Formula & Symmetry & System & Functional & Remark & Result \\
\hline
cubic boron arsenide & - & Be at the B position (Be(B)) & r2SCAN with HSE06 band edges & - & (-1/0) charge transition level above the VBM 0.07 eV; (-1/0) charge transition level below the CBM 1.76 eV \\
(111) Tm2MgSe4 surface & Fd-3m & a half-occupied layer of Tm termination above Mg & r2SCAN+rVV10 & - & change in distance of the outermost Tm atoms from the slab midplane on relaxation -0.42 Å \\
(100) AgFeV2O7 surface & P-1 & O termination above O and AgFe & r2SCAN+U & - & azimuthally averaged tensile surface stress 0.2 N/m \\
(100) Ca4InGe4 surface & C2/c & a half-occupied layer of In termination above Ca & DFT (r2SCAN) & - & change in distance of the outermost In atoms from the slab midplane on relaxation -0.30 Å \\
CaBi2O4 & C2/m & interstitial Bi (Bi(i)), in the growth regime where the defect forms most readily & r2SCAN with HSE06 band edges & further charges may be stable & formation energy in the +3 charge state with the Fermi level at the valence band maximum -3.98 eV; formation energy in the +1 charge state with the Fermi level at the valence band maximum 1.18 eV; formation energy in the 0 charge state with the Fermi level at the valence band maximum 3.81 eV; formation energy in the -1 charge state with the Fermi level at the valence band maximum 6.08 eV; formation energy in the -2 charge state with the Fermi level at the valence band maximum 8.72 eV; formation energy in the -3 charge state with the Fermi level at the valence band maximum 11.52 eV \\
PtBr2 & P21/c & - & hybrid DFT (HSE06) & - & theoretical monolayer energy gap 2.95 eV \\
ZnGaAsS & R3m & Ga on the Zn site (Ga(Zn)), in the growth regime where the defect forms most readily & r2SCAN with HSE06 band edges & - & formation energy in the +1 charge state with the Fermi level at the valence band maximum -0.47 eV; formation energy in the -1 charge state with the Fermi level at the valence band maximum 2.76 eV \\
Ca2HfO4 & Pbam & Nb at the Hf position (Nb(Hf)) & r2SCAN with HSE06 band edges & - & number of singly occupied orbitals in the +1 charge state 0.00; number of singly occupied orbitals in the 0 charge state 1; number of singly occupied orbitals in the -1 charge state 2 \\
6H-ZnS & P63mc & Zn migration by the interstitial mechanism, charge: 2, path: the easiest that leads in all three directions & r2SCAN on a learned potential's paths & - & energy barrier for 3D migration 0.76 eV \\
(012) C20H22CdN8O6 surface & P-1 & H (out of CH) termination above H (out of CNH), C (out of C2N), H (out of CH), H, N (out of O2NH), H, C (out of CH), C, H (out of CH), H, O2H (out of O2NH), H, C (out of CH), CN (out of C2N), CN (out of CNH), CO, C, NH, C (out of CH) and CdC2H2 & r2SCAN+rVV10 & - & azimuthally averaged tensile surface stress 0.1 N/m \\
clinobarylite (BaBe2Si2O7) & - & O-site vacancy (V(O)), 4b (0.13, 0.73, 0.86) & r2SCAN with HSE06 band edges & further charges may be stable & zero-phonon line energy E_ZPL for capture of a hole by the defect with charge +1 3.97 eV; lattice relaxation energy for hole capture by the +1 charge state 3.22 eV; ⟨ħω⟩ (h⁺ capture, initial q = +1) 49 meV; lower bound on the HR factor for hole capture at charge +1 65.5; classical energy barrier for hole capture by multiphonon emission at charge +1 0.04 eV \\
bismuth sulfate & C2/c & O–S antisite pair, charge: 0 & DFT (r2SCAN) & ends as another defect, in which an exchanged atom lies far from the site that it was given & ΔE for site exchange of a nearby atom pair 7.15 eV \\